compound	system	method	remark	(0/-1) transition level above the valence band maximum under +2% biaxial (001) in-plane strain, for the lowest-energy orientation [eV]	ε(0/-1) − E_VBM for the lowest-energy orientation under [110] uniaxial stress at +1% strain [eV]
Si	Pt-H pair (Pt(Si)–H(i)), ground-state configuration in each charge state	HSE06	the spin is unsure; it may have changed its form	0.531	0.607